DFT results

compound; symmetry; theory; result
Rh2HfSr; P4/mmm, No. 123; DFT (r2SCAN); "abs. cross section per particle volume (small sphere in water, 400–700 nm) 21 μm²/μm³; abs. cross section per particle volume (small sphere in water, 700–1350 nm) 7.1 μm²/μm³"
Sn6Cu3Y2; I4mm, No. 107; DFT (r2SCAN); Fermi-level DOS including spin-orbit effects 0.29 per eV per atom
EuRu2P2; I4/mmm; DFT (r2SCAN); "ε_1 at 633 nm 4.0; dielectric loss factor ε″ at 633 nm wavelength 14"
Zn16MnSc2; R3m, No. 160; DFT (r2SCAN); magnetization M 0.0 Bohr magnetons per atom